{"compound": "orthorhombic Ag₂CdVS₂Te₂", "space_group": "Fmm2", "method": "hybrid DFT (HSE06)", "mean atomic volume [Å³ per atom]": 27.2}